{"compound": "α-quartz SiO2(0001) surface with 9.7 geminal OH groups per nm²", "system": "etch step (*O)Si(OH)3 + H2O(g) + NH3(g) → *OH + NH3(g) + Si(OH)4(g) (H2O breaking the last Si-O back bond, with NH3 as the proton's relay; once the site has reacted with 1 H2O), lateral cell size: 1.44 nm²", "method": "HSE06-D3(BJ)//r2SCAN+rVV10 with a ωB97M-V cluster correction", "remark": "not checked against measurements", "energy change on co-adsorbing the two unreacted molecules (negative means bound) [eV]": -1.13}